First-principles data

| Compound | Symmetry | System | Functional | Remark | Result |
|---|---|---|---|---|---|
| amorphous In-Ga-Zn oxide (In:Ga:Zn = 1:3:2) | - | O atom (bonded to 1 In, 1 Ga and 2 Zn; 2.56 Å from the defect) at interstitial H (charge -1; as H on metal; nearest metals Zn at 1.6 Å, Ga at 2.2 Å, Zn at 2.7 Å, Ga at 2.9 Å and In at 3.0 Å) | r2SCAN | not checked against measurements; a learned potential made the glass; usually not the lowest form at this charge; without the cell's charged background, about 0.2 eV higher per unit of positive charge; with the core hole its sign may differ | O 1s binding energy shift without final-state effects, relative to the O average in the defect-free film 0.69 eV; initial-state O 1s core-level binding energy shift relative to the same atom in the defect-free structure -0.01 eV |
| amorphous multicomponent oxide with In, Ga and Zn cations in a mole ratio of 3:1:2 | - | In atom (bonded to 5 O at 2.10 to 2.13 Å), quenched sample no. 4, free of defects | r2SCAN | such values missed their lab check, which had only other elements; a learned potential made the glass | ¹¹⁵In C_Q 311 MHz; quadrupole asymmetry parameter η 0.12 |
| gas-phase dissociative ionization e⁻ + Zn(NHtBu) → Zn + NHtBu⁺ (rearranged) + 2 e⁻ | - | - | PBE0-D3(BJ)//ωB97X-D3(BJ) | not checked against measurements | minimum energy thermochemically required for the reaction at 0 K 5.71 eV |
| an adatom of Ag on free-standing monolayer 1T-SnS2 | - | - | r²SCAN+rVV10 + SOC | a carrier spreads over the cell; such values missed their lab check | (0/−) charge transition level above the VBM 2.19 eV; (0/−) charge transition level below the CBM -0.23 eV; CTL (0/-1) w.r.t. vacuum -4.92 eV |
| a 6-atom Cu cluster on bare WC(0001), ending in W | - | lowest heaped or upright form | r²SCAN+rVV10 | - | minimum intra-cluster Cu-Cu bond length 2.29 Å; shortest bond length to surface W 2.43 Å; qB(cluster) -1.19 e; Hirshfeld net spin population N↑ − N↓ of the cluster 0.0 μB; adhesion energy from a single-point free-cluster reference at the supported geometry (positive if bound) 12.45 eV |
| reaction Ru(Me-amd)2(CO)2* → Ru(Me-amd)(CO)2* + Me-amd* on Ru/Si-terminated CsCl-type RuSi(110) | - | Me-amd: N,N'-dimethylacetamidinate | rev-vdW-DF2 | DFT didn't follow the whole path | Ru-N bond length in the transition state (breaking bond) 2.09 Å; magnitude of the imaginary vibrational wavenumber at the saddle point, slab kept rigid 49 cm⁻¹; q_ads(TS), net Bader charge 0.04 e; zero-point vibrational energy correction to the forward reaction barrier 0.09 eV |
| isolated system of one neutral neon atom and one neutral calcium atom | - | lowest potential curve found, separated-atom asymptote set to zero | scalar-relativistic Hartree-Fock | not checked against measurements | potential energy of interaction with the atoms 0.9 Å apart 72.94 eV; potential energy of interaction with the atoms 1 Å apart 51.04 eV; potential energy of interaction with the atoms 1.1 Å apart 36.06 eV; potential energy of interaction with the atoms 1.2 Å apart 25.08 eV; potential energy of interaction with the atoms 1.3 Å apart 17.09 eV; potential energy of interaction with the atoms 1.4 Å apart 11.47 eV |
| fcc Cu(111) capped by fcc Ir(111) | - | from bottom to top, interface supercell of 16:13 surface cells, strain no more than 1.6%, close-packed rows 14° off those of the crystal before | RPBE | the same calculation in r2SCAN missed its lab check; an idealized interface | work of adhesion between the lower Cu and the upper Ir 2.73 J/m² |
| H3PO4-promoted aqueous Ge-Ge hydrolysis in germanium modeled as the GeH2(GeH3)-GeH3 cluster | - | 3 extra explicit H2O, [etchant] = 1 M, direct route, no adduct | ωB97M-V/SMD//B3LYP-D4 | this method missed its lab check | relative electronic energy of the pre-reactive complex (separated reactants set to zero) -27.6 kJ/mol; electronic energy of the first transition state relative to the separated reactants (Ge-O forms and Ge-Ge breaks) 123.9 kJ/mol; ΔEel(INT, bond cleaved, new group on the central atom) vs. separated reactants 119.3 kJ/mol; electronic energy of TS2 (H transfer) relative to the separated reactants 122.8 kJ/mol; E_elec(PC) rel. to isolated reactants -1.2 kJ/mol |
| dissociation of adsorbed CCHCHO into adsorbed CCHCO and H on Co(0001) | - | - | rev-vdW-DF2 | - | C-H bond length in the transition state (breaking bond) 1.58 Å; magnitude of the imaginary vibrational wavenumber at the saddle point, slab kept rigid 761 cm⁻¹; q_ads(TS), net Bader charge -1.11 e; zero-point vibrational energy correction to the forward reaction barrier -0.17 eV |
| organosilicate glass (SiCOH) with CH3/Si = 2/3 (Si27C18O45H54 model) | - | reaction Si-CH3 + H2 → Si-H + CH4 of one molecule with one Si-CH3 bond, attack on Si bonded to 3 O and 1 C, cleaving one typical 1.83 Å bond to C that carries 3 H and 1 Si, at 109°, 111° and 112° to that bond | r²SCAN on r²SCAN+rVV10 geometries | the same calculation in r2SCAN+rVV10 missed its lab check on reaction energies; the glass is a bond-switching model | reaction energy (relative to the gas-phase molecule and pristine glass, by-product in the gas phase, negative if exothermic) -0.20 eV |
| SiHOC(CH3)(CHC(CH3)(O))* → SiH* + acac* on Ir(211) | - | acac: acetylacetonate | harmonic transition-state theory on r²SCAN+rVV10//rev-vdW-DF2 | the same calculation in rev-vdW-DF2 missed its lab check on barriers | base-10 logarithm of the forward reaction rate constant in s⁻¹ at 200 °C 7.5; base-10 logarithm of the forward reaction rate constant in s⁻¹ at 300 °C 8.5; base-10 logarithm of the forward reaction rate constant in s⁻¹ at 400 °C 9.2; log10 of the reverse rate coefficient in s⁻¹ per surface site at 300 °C, for unit coverages of the reacting species 1.9 |
| the gas-phase dissociative electron attachment e⁻ + SiCl2(NH2)2 → SiCl2(NH2) + NH2⁻ | - | - | B2GP-PLYP-D3(BJ)//ωB97X-D3(BJ) | not checked against measurements | minimum energy thermochemically required for the reaction at 0 K 4.05 eV |
| polar orthorhombic HfO2 (space group 29) with cation-site Gd at 6.25% and compensating O vacancies on 1.56% of the O sublattice | - | (111) film, εxx = εyy = 0%, single SQS cell (Hf30Gd2O63) | r²SCAN+rVV10 | not checked against measurements | average clamped static dielectric constant 21.3; out-of-plane static dielectric constant at fixed strain 21.1; average high-frequency dielectric constant ε∞ 4.69; static dielectric constant for E ∥ a (long axis), clamped cell 18.8; low-frequency dielectric constant along [010], clamped cell 22.6; κ along the polar axis c (static, fixed strain) 22.4 |
| the gas-phase dissociative ionization e⁻ + Pd(OH) → Pd⁺ + OH + 2 e⁻ | - | - | CCSD(T)//ωB97X-D3(BJ) | not checked against measurements | minimum energy thermochemically required for the reaction at 0 K 10.57 eV |
| amorphous Ga-Zn-O with Ga:Zn = 1:2 | - | Zn atom (bonded to 4 O; 3.44 Å from the defect) at an O vacancy holding one H (charge -1; as H on metal; the missing O was bonded to 1 Ga and 3 Zn; nearest metals Zn at 1.5 Å, Zn at 1.6 Å, Zn at 1.8 Å, Zn at 2.0 Å and Zn at 3.3 Å) | r2SCAN | such values missed their lab check; a learned potential made the glass; metals trap two of the electrons, and in HSE06 such forms are almost never as stable as charge +1; the sign means little, as η is near 1 | nuclear quadrupole coupling constant C_Q of ⁶⁷Zn 9.7 MHz; quadrupole asymmetry parameter η 0.97 |
| gaseous Hf(OMe)4(CO)⁻ | - | doublet, anion of: carbonyltetramethoxohafnium | ωB97X-D3(BJ) | - | smallest hafnium–oxygen internuclear separation (central atom to ligand) 1.994 Å; center-to-ligand d_max(Hf–O) 2.018 Å; distance from central Hf to ligand C 2.280 Å; minimum bond angle θ(C–Hf–O) 81 degrees; maximum C-Hf-O angle 125 degrees; O-Hf-O bond angle (min.) 92 degrees |
| monoclinic ZrO2, space group P21/c, with Lu on 3.12% and Ta on 3.12% of cation sites | - | fully relaxed Zr30LuTaO64 supercell, one special quasi-random structure | r²SCAN+rVV10 | - | Q_Bader(Lu), mean 2.21 e; Q_Bader(Zr), mean 2.68 e; Q_Bader(Ta), mean 3.03 e; Q_Bader(O), mean -1.34 e |
| the gas-phase dissociative electron attachment e⁻ + NbMe5 → NbMe4 + CH3⁻ | - | - | ωB97M-V//ωB97X-D3(BJ) | not checked against measurements | minimum energy thermochemically required for the reaction at 0 K 1.80 eV |
| HfSiO4 | I41/amd | vacancy of Hf, charge +1, spin 1/2, about C1 symmetry, nucleus: Si with 4 O at 1.60 to 1.70 Å, 1.7 Å from the atom with the most spin | r²SCAN on HSE06 geometries | the state is in doubt; the isotropic part lacks core polarization | isotropic part of the ²⁹Si hyperfine tensor 32.9 MHz; anisotropic part b of the silicon-29 hyperfine interaction (where A∥ = a + 2b) -0.84 MHz |
| L21 InAg2Sc | - | crystal structure from r2SCAN | r²SCAN + SOC + Boltzmann transport with a constant mean free path | the same calculation in r2SCAN missed its lab check; the mean Hall coefficient's sign depends on the scattering that is assumed | ordinary low-field Hall coefficient RH at 295 K (negative for electrons) 0.805 ×10⁻¹⁰ m³/C |
| formation of MoO(NH2)* and O* from MoO2(NH2)* on the Mo/N-terminated β-Mo2N(001) slab | - | - | rev-vdW-DF2 | this method missed its lab check | forward barrier Ea,fwd, referenced to the adsorbed reactant 1.00 eV |
| RuAl(110)/TiN(111) CSL heterointerface (Ti-terminated TiN) with interstitial O | - | interfacial solute density of one atom per 1.64 nm², 13:21 surface cells in coincidence at 11.3°, TiN side strained by 1.7% and -1.2% | r2SCAN | not checked against measurements; an idealized interface, with no sites tried inside the TiN; the conductor would break within itself first | fracture-surface segregation energy of an interstitial solute relative to bulk RuAl, solute on the RuAl side (negative if bound) -2.24 eV |
| diamond cubic Si | Fd-3m | Te on Si's site next to interstitial F, in its lowest form at each charge | DD-r²SCAN | - | V_rel (q = 0) 20.1 Å^3 |
| hafnium-doped wurtzite AlN (12.5% of the cation sites) with 4.17% compensating cation vacancies | - | zero external stress, random alloy modelled by one Al40Hf6N48 SQS, no domain walls | r²SCAN+rVV10 | not checked against measurements | piezoelectric stress coefficient e33 2.42 C m⁻²; piezoelectric stress coefficient e31 -0.59 C m⁻²; piezoelectric stress coefficient e15 -0.25 C m⁻²; e31,eff of a substrate-clamped thin film -1.65 C m⁻² |
| amorphous Ga2O3 | - | Ga atom (bonded to 5 O at 1.85 to 2.15 Å) (the lower in coupling of 2 such), defect-free, quenched sample 2 | HSE06 on r²SCAN geometries | such values missed their lab check; a learned potential made the glass | ⁷¹Ga quadrupolar coupling constant C_Q -21.8 MHz |
| dissociation of adsorbed RuCl2(CO)2 into adsorbed RuCl(CO)2 and Cl on Ru(0001) | - | - | harmonic transition-state theory on rev-vdW-DF2 | this method missed its lab check on barriers | base-10 logarithm of the forward reaction rate constant in s⁻¹ at 200 °C 11.5; base-10 logarithm of the forward reaction rate constant in s⁻¹ at 300 °C 11.7; base-10 logarithm of the forward reaction rate constant in s⁻¹ at 400 °C 11.9; log10 of the reverse rate coefficient in s⁻¹ per surface site at 300 °C, for unit coverages of the reacting species 11.5 |
| the transition state of the gas-phase silylation Ga(CH3)3 + SiH2Cl2 → Ga(SiHCl2)(CH3)2 + CH4 | - | singlet path | ωB97X-D3(BJ) | - | length of the forming H–C bond 1.54 Å; Mayer bond order between the bond-forming H and C atoms 0.32 |
| low-density a-InGaZnO4 (ρ = 5.24 g/cm³) | - | O atom (bonded to 1 In and 2 Ga; 3.54 Å from the defect) at an O vacancy holding one H (charge +1; as H on metal; the missing O was bonded to 2 In, 1 Ga and 1 Zn; nearest metals Ga at 1.8 Å, Zn at 2.0 Å, In at 2.5 Å, In at 3.1 Å and In at 3.7 Å) | HSE06 on r²SCAN geometries | such values missed their lab check; a learned potential made the glass | electric quadrupole coupling constant C_Q of the O-17 nucleus 5.64 MHz |
| gas-phase reaction SnMe3(iPr) → SnMe3 + iPr | - | - | PBE0-D3(BJ) | - | d_reactant(Sn-C), leaving ligand 2.170 Å; cumulative Wiberg-Mayer bond order of the leaving ligand to the remaining fragment 0.83; relaxed force constant of the dissociating bond 197 N/m; sum of Bader atomic charges over the leaving ligand in the reactant -0.38 e; electronic bond dissociation energy without fragment relaxation 293 kJ/mol |
| rocksalt MgO with 2 Mg replaced by Be in a supercell of 16 formula units | - | one quasi-random cell, (001) film clamped to the lattice of NbN, space group P1, pseudocubic axes a ≤ b | PBEsol | not checked against measurements | unit-cell dimension a 4.376 Å; b 4.391 Å; c-axis length 4.068 Å; cell volume divided by the number of formula units 19.54 Å^3; largest deviation of α, β or γ from 90° 0.6 degrees |
| gallium arsenide (GaAs) | No. 216 | periodically ordered alloy containing 1 B_Ga per 8 Ga lattice sites, modeled as electrically neutral Ga7BAs8 in a F-43m cell | RPBE | - | average lattice parameter a referred to the host unit cell 5.691 Å |